First-principles data

DFT-r2SCAN predicts that the titanium palladium nitride Ti4Pd2N [Fd-3m] has a mean atoms-in-molecules (AIM) charge on Ti of 1.38 e, a mean atoms-in-molecules (AIM) charge on Pd of -1.82 e and a mean atoms-in-molecules (AIM) charge on N of -1.88 e.
r2SCAN+rVV10 predicts that C8H7NO3 [Pc] has a mean atoms-in-molecules (AIM) charge on C of 0.43 e, a mean atoms-in-molecules (AIM) charge on H of 0.23 e, a mean atoms-in-molecules (AIM) charge on O of -1.25 e and a mean atoms-in-molecules (AIM) charge on N of -1.36 e.
DFT-r2SCAN predicts that intermetallic CoSn4 [I41/acd] has a mean atoms-in-molecules (AIM) charge on Co of -0.45 e and a mean atoms-in-molecules (AIM) charge on Sn of 0.11 e.
DFT-r2SCAN predicts that the radium neptunium nitride Ra4NpN5 [I4] has a mean atoms-in-molecules (AIM) charge on Ra of 1.39 e, a mean atoms-in-molecules (AIM) charge on Np of 2.30 e and a mean atoms-in-molecules (AIM) charge on N of -1.57 e.
DFT-r2SCAN gives Mo3S3Br [R-3] a mean atoms-in-molecules (AIM) charge on Mo of 1.02 e, a mean atoms-in-molecules (AIM) charge on S of -0.86 e and a mean atoms-in-molecules (AIM) charge on Br of -0.46 e.
DFT-r2SCAN gives intermetallic BaSr2Ag2 [P21/m] a mean atoms-in-molecules (AIM) charge on Ba of 0.99 e, a mean atoms-in-molecules (AIM) charge on Sr of 1.17 e and a mean atoms-in-molecules (AIM) charge on Ag of -1.66 e.
DFT-r2SCAN gives the tungsten molybdenum platinum nitride WMo2PtN [P4/mmm] a mean atoms-in-molecules (AIM) charge on W of 1.06 e, a mean atoms-in-molecules (AIM) charge on Mo of 0.95 e, a mean atoms-in-molecules (AIM) charge on Pt of -1.27 e and a mean atoms-in-molecules (AIM) charge on N of -1.70 e.
DFT-r2SCAN gives La3Sc2Mg3 [Immm] a mean atoms-in-molecules (AIM) charge on La of 0.49 e, a mean atoms-in-molecules (AIM) charge on Sc of 0.16 e and a mean atoms-in-molecules (AIM) charge on Mg of -0.60 e.
DFT-r2SCAN gives intermetallic Sc6MgZr [P4/mmm] a mean atoms-in-molecules (AIM) charge on Sc of 0.57 e, a mean atoms-in-molecules (AIM) charge on Mg of -0.82 e and a mean atoms-in-molecules (AIM) charge on Zr of -2.62 e.
DFT-r2SCAN predicts that intermetallic TiPt6In [P4/mmm] has a mean atoms-in-molecules (AIM) charge on Ti of 1.71 e, a mean atoms-in-molecules (AIM) charge on Pt of -0.47 e and a mean atoms-in-molecules (AIM) charge on In of 1.10 e.
DFT-r2SCAN predicts that barium cerium(IV) phosphate [C2] has a mean atoms-in-molecules (AIM) charge on Ba of 1.71 e, a mean atoms-in-molecules (AIM) charge on Ce of 2.54 e, a mean atoms-in-molecules (AIM) charge on P of 3.86 e and a mean atoms-in-molecules (AIM) charge on O of -1.50 e.
DFT-r2SCAN predicts that intermetallic Mg4PdSn [C2/c] has a mean atoms-in-molecules (AIM) charge on Mg of 1.42 e, a mean atoms-in-molecules (AIM) charge on Pd of -2.91 e and a mean atoms-in-molecules (AIM) charge on Sn of -2.77 e.
DFT-r2SCAN gives the lanthanum aluminum germanide La3Al2Ge2 [Immm] a mean atoms-in-molecules (AIM) charge on La of 1.25 e, a mean atoms-in-molecules (AIM) charge on Al of 0.24 e and a mean atoms-in-molecules (AIM) charge on Ge of -2.11 e.
DFT-r2SCAN gives intermetallic LaMg4Ag2 [P42/mnm] a mean atoms-in-molecules (AIM) charge on La of 1.39 e, a mean atoms-in-molecules (AIM) charge on Mg of 1.21 e and a mean atoms-in-molecules (AIM) charge on Ag of -3.11 e.
DFT-r2SCAN gives intermetallic Sr3Ag2Ga9 [Immm] a mean atoms-in-molecules (AIM) charge on Sr of 1.33 e, a mean atoms-in-molecules (AIM) charge on Ag of -0.40 e and a mean atoms-in-molecules (AIM) charge on Ga of -0.35 e.
r2SCAN+rVV10 gives Ba2LaAlS5 [Cmc21] a mean atoms-in-molecules (AIM) charge on Ba of 1.49 e, a mean atoms-in-molecules (AIM) charge on La of 1.89 e, a mean atoms-in-molecules (AIM) charge on Al of 2.31 e and a mean atoms-in-molecules (AIM) charge on S of -1.44 e.